First-principles data

HSE06@PBE run on ZnCdIn4O8 (space group F-43m) finished: calculated E_g = 2.4 eV
revPBE run on alpha-Ga2O3(0001) surface, film 6.7 angstroms in thickness finished: calculated E_g (direct) = 3.343 eV; vs experiment: bulk Ga2O3 (α (corundum), R-3c): smallest direct gap = 5.3 eV
SevenNet-0 (machine-learned potential) run on Sc3C2F (space group P-3m1), neutral point defect Vac_C, 24-atom cell, μ_i = μ_i(pure element) finished: ΔE_f = 1.7 eV
DFT (PBEsol) run on MnFeNi2 (space group I-4m2) (remark: not the ground state; doubtful) finished: DOS within ~0.2 eV of E_F = 0.796 states/eV per atom, ⟨v_F⟩ = 2.816 10⁵ m/s
r2SCAN meta-GGA run on PtNiSi2 (space group Pmc21), (010) surface, 17.2 Å film finished: electron work function = 4.7 eV
PBE+D2 run on β-NaFeO2-type MgSiN2 (remark: doubtful: it includes the strain energy of another functional's geometry) finished: ΔE_f = -1.3 eV atom⁻¹
r2SCAN meta-GGA run on Fe6AlAsN2 (space group I-42m) finished: calculated E_g = 0.0 eV
DFT (PBEsol) run on Mo2S2SeTe, sheet finished: a-axis lattice constant = 3.256 Å, b lattice parameter = 5.625 Å, thickness t measured between outermost atomic centres = 3.428 Å